Simulation summary

Calculations on Li2SrGeS4 in No. 121 ((001) biaxial strain, ε∥ = +1.6%, ε⊥ = 0) with GGA-PBE yield an electron effective mass of 0.44 m_e. Calculations on ordered Sn0.5Si0.5O2 in No. 5 with revPBE yield an electron effective mass of 0.67 m_e. Calculations on RbAgIn2Br8 in No. 2 with r²SCAN yield an electron effective mass of 0.41 m_e. Calculations on PbCaHf2O6 in No. 123 (external pressure of 1.5 GPa) with GGA-PBE yield an electron effective mass of 0.62 m_e. Calculations on Ga2AlN3 in No. 156 ((11-20) biaxial strain, ε∥ = +2%, ε⊥ = 0) with GGA-PBEsol yield an electron effective mass of 0.20 m_e. With optB88-vdW, we obtain for ordered W0.5Mo0.5Se2 in No. 12 (-1.5% [010] uniaxial strain) (remark: doubtful) an electron effective mass of 0.50 m_e. With rVV10, we obtain for ScGe2SbS5 in No. 156 (remark: doubtful) an electron effective mass of 0.74 m_e. With GGA-PBEsol, we obtain for SrIn2P2 in No. 194 (+3% [0001] uniaxial strain, lateral dimensions fixed) an electron effective mass of 0.06 m_e. With vdW-DF-cx, we obtain for Cs4ZnHgCl8 in No. 6 an electron effective mass of 0.82 m_e. With rSCAN, we obtain for α-caesium lead bromide an electron effective mass of 0.24 m_e. Calculations on GeSi5C6 in No. 156 (+3% [11-20] uniaxial strain) with GGA-PBEsol yield an electron effective mass of 0.40 m_e. Calculations on Sc2InN3 in No. 164 with GGA-PBE yield an electron effective mass of 0.53 m_e. With AM05, we obtain for ordered AlP0.25As0.75 in No. 8 (keeping the Ga4PAs3 lattice) (remark: doubtful) an electron effective mass of 0.32 m_e. Calculations on ordered In0.5Al0.5P in No. 160 (+2.4% [11-20] uniaxial strain) with r²SCAN yield an electron effective mass of 0.38 m_e. Calculations on LaOH in No. 70 (external pressure of 12 GPa) with r²SCAN+SOC yield an electron effective mass of 0.52 m_e. With r²SCAN, we obtain for KLaZr2O6 in No. 121 (+1.2% (001) biaxial strain) an electron effective mass of 1.65 m_e. With GGA-PBEsol, we obtain for Mg2SnGeO6 in No. 146 (+1.6% [1-100] uniaxial strain) an electron effective mass of 0.30 m_e. Calculations on Ba4Nb2O9 in No. 164 with GGA-PBE yield an electron effective mass of 0.79 m_e. With GGA-PBEsol, we obtain for Sc2GaAl3N6 in No. 8 (+2% [001] uniaxial strain, lateral dimensions fixed) an electron effective mass of 0.28 m_e. With GGA-PBE, we obtain for Sc2InAlN4 in Pmmm (+0.75% biaxial strain in the (001) plane) an electron effective mass of 0.27 m_e. With RPBE, we obtain for LuVS4 in No. 141 (-3% [110] uniaxial strain, lateral dimensions fixed) an electron effective mass of 0.52 m_e. Calculations on TaVO5 in No. 10 with GGA-PBEsol (remark: doubtful) yield an electron effective mass of 1.51 m_e. With rSCAN, we obtain for TaNbS5 in No. 25 an electron effective mass of 1.03 m_e. Calculations on minrecordite (CaZnC2O6) with mBJ yield an electron effective mass of 1.58 m_e.